Computed values

Compound, Space group, Functional, Plasma energy [eV], Root mean square Fermi speed [×10⁶ m/s], Coupling weighted logarithmic mean phonon energy [meV], Coupling weighted root mean square phonon energy [meV], Lambda times mean square phonon energy [meV²], Phonon energy below which half of lambda lies [meV]
TiCu2P, I41/amd, DFT (r2SCAN), 3.1, 0.30, 20, 26, 310, 22